DFT results

DFT-LDA gives a (0001)-oriented GeSi5 surface [R32] (12.7 Å film, hydrogen-capped) an E_vac − E_CBM of 3.62 eV. mBEEF gives Br_Se (site 1 of 2) in palladium nickel selenide Pd3NiSe6 [R3] (1 in 24) (remark: doubtful) a density of states within about 0.4 eV of the Fermi energy of 0.479 states/eV per atom. GGA-PBEsol predicts that Sc5GeSe5 [C2/m] (remark: without LO-TO splitting) has a highest Γ-point phonon frequency of 264 cm-1. HSE gives the (100) surface of Cd3Zn3S4Se2 [C2] (12.1 Å film) a computed bandgap energy of 2.70 eV. HSE12s predicts that Li2BaSiSTeSe2 [Cm] has an effective mass of electrons of 0.39 m_e. GGA-PBEsol predicts that the (100) face of HfTa6Mo2 intermetallic [C2/m] (9.8 Å film) has a surface formation energy of 3.27 J/m^2. GGA-PBEsol gives Zn_Ge in cobalt germanide Co5Ge3 [P63/mcm] (1 in 12) a substitution energy E_sub of 0.63 eV. GGA-PBEsol predicts that W_Co^{0} in monoclinic strontium cobalt tungstate (40-atom cell, from the pure elements) has a defect formation enthalpy ΔHf of -1.43 eV. r2SCAN+SOC gives RhCu2Al3 [P4/mmm] a density of states within about 0.2 eV of the Fermi energy of 0.337 states/eV per atom. WC gives BaSrIn2Al2Te8 [P422] (remark: doubtful: it includes the strain energy of another functional's geometry) an E_form of -0.78 eV/atom. GGA-PBEsol gives the (110) face of Sc8FeCu2 intermetallic [C2/m] (13.4 Å film) a surface formation energy of 1.50 J/m^2. r²SCAN gives Rh6Ni5Pt3 intermetallic [Amm2] (remark: doubtful) a V/N of 13.2 Å3/atom.